Simulation summary

tantalum nickel sulfide in Cmcm by PET-MAD-S 1.6+D3(BJ) (machine-learned potential) -> V/N 19.6 A^3/atom
Cs6OBrCl3 in R-3c by PBEsol -> V/N 38.2 A^3/atom
ordered RbAuI1.5Cl1.5 in P1 by PBEsol -> V/N 34.4 A^3/atom
MnFe3 in Cmmm by SevenNet-l3i5 (machine-learned potential) -> V/N 11.3 A^3/atom